Cs2MgBrCl3 in Immm
functional: DFT-PBEsol
harmonic average of the effective mass of holes over crystal directions: 1.324 mₑ
Hill-averaged shear modulus GH: 8.73 GPa
Hill-averaged Young's modulus: 22.81 GPa
highest zone-center phonon frequency of the computed cell: 269.2 cm^-1
mixing energy relative to Cs2MgCl4 and Cs2MgBr4 in the I4/mmm structure: 16.93 meV/atom
Poisson's ratio (Hill): 0.307

beryllium sodium tin selenide BeNa2SnSe4 in I-42m
functional: DFT-r2SCAN
harmonic average of the effective mass of holes over crystal directions: 1.023 mₑ

Sb4SiSe2S6 in R3m
functional: MS2
harmonic average of the effective mass of holes over crystal directions: 0.675 mₑ
median optical transition energy: 3.744 eV
mixing energy relative to Sb4SiSe8 and Sb4SiS8 in the F-43m structure: 2.844 meV/atom

lanthanum lead iodide La2PbI2 in P-3m1, atomically thin sheet, 1 layer
functional: r²SCAN+rVV10
harmonic average of the effective mass of holes over crystal directions: 0.540 mₑ

strontium calcium silicide SrCaSi in F-43m
functional: DFT-PBEsol
harmonic average of the effective mass of holes over crystal directions: 0.505 mₑ
Hill-averaged shear modulus GH: 20.20 GPa
Hill-averaged Young's modulus: 50.72 GPa
elastic modulus C11: 75.91 GPa
elastic modulus C12: 13.92 GPa

In2Al2BAs2P3 in Cm
functional: DFT-PBEsol
remark: doubtful
harmonic average of the effective mass of holes over crystal directions: 0.339 mₑ

Y2Ni2O5 in P42/m
functional: r²SCAN+rVV10
remark: doubtful
harmonic average of the effective mass of holes over crystal directions: 8.275 mₑ

yttrium silver selenide YAgSe2 in P2/m
functional: DFT-r2SCAN
harmonic average of the effective mass of holes over crystal directions: 0.688 mₑ
Hill-averaged shear modulus GH: 17.76 GPa
Hill-averaged Young's modulus: 47.63 GPa
Poisson's ratio (Hill): 0.341
longitudinal sound velocity vl (polycrystalline): 3.627 km s⁻¹
transverse wave speed cT in a polycrystalline solid: 1.782 km s⁻¹

cesium beryllium phosphide Cs4BeP2 in R-3m
functional: HLE16
harmonic average of the effective mass of holes over crystal directions: 2.077 mₑ

Sc2SbAsS6 in Pm
functional: rVV10
harmonic average of the effective mass of holes over crystal directions: 0.750 mₑ
Hill-averaged shear modulus GH: 18.41 GPa
Hill-averaged Young's modulus: 47.50 GPa
highest zone-center phonon frequency of the computed cell: 326.4 cm^-1
mixing energy relative to ScSbS3 and ScAsS3 in the P21/m structure: 5.752 meV/atom
Poisson's ratio (Hill): 0.290

Cs2K2CdAsP in R3m
functional: DFT-PBEsol
harmonic average of the effective mass of holes over crystal directions: 1.252 mₑ
Hill-averaged shear modulus GH: 6.30 GPa
Hill-averaged Young's modulus: 16.59 GPa
highest zone-center phonon frequency of the computed cell: 333.4 cm^-1
mixing energy relative to Cs2K2CdP2 and Cs2K2CdAs2 in the R-3m structure: 0.763 meV/atom
Poisson's ratio (Hill): 0.316

BaSr3Sn2O8 in Amm2
functional: DFT-r2SCAN
remark: doubtful
harmonic average of the effective mass of holes over crystal directions: 1.478 mₑ

strontium lithium bismuth telluride SrLiBiTe3 in P2_1/m
functional: DFT-PBEsol
harmonic average of the effective mass of holes over crystal directions: 0.580 mₑ

Mo2Se3Te in C2/m, sheet, 1 layer
functional: r²SCAN+D3(BJ)
harmonic average of the effective mass of holes over crystal directions: 0.649 mₑ

Ca3MgS3O in Amm2
functional: DFT-PBEsol
harmonic average of the effective mass of holes over crystal directions: 0.605 mₑ
Hill-averaged shear modulus GH: 35.53 GPa
Hill-averaged Young's modulus: 89.02 GPa
highest zone-center phonon frequency of the computed cell: 417.9 cm^-1
Poisson's ratio (Hill): 0.253
longitudinal sound velocity vl (polycrystalline): 6.414 km s⁻¹

Ba8As4SeS in F-43m
functional: PBEsol+D3(BJ)
harmonic average of the effective mass of holes over crystal directions: 1.331 mₑ
mixing energy relative to Ba4As2S and Ba4As2Se in the Fd-3m structure: 0.757 meV/atom